{"compound": "PtTeS", "space_group": "P3m1", "system": "orbitals: Pt S Te", "method": "r²SCAN+D4", "share of Te p at the bottom of a free layer's empty states [%]": 32}